Simulation summary

Within HSE, a Si monovacancy near the interface between Al₂O₃ and Si(001) (1.8 Å into the Si from interface 2, the lower (001) face of Si against Al2O3, at a site bonded to 4 Si) (remark: one site in one model; the carrier is trapped on other atoms nearby; this method missed its lab check) is found to have an isotropic Si-29 hyperfine coupling of the atom with the most spin (charge state -1) of -240.2 MHz.

a vacant Ge site near the interface between a SiO₂ layer and the underlying Si₀.₇₅Ge₀.₂₅(110) held at the in-plane lattice constant of Si (8.7 Å into the Si0.75Ge0.25 from interface 1, at a site bonded to 2 Ge + 2 Si) was studied in HSE (remark: one site in one model; this method missed its lab check), where its isotropic Si-29 hyperfine coupling of the atom with the most spin (charge state -3) equals -533.7 MHz.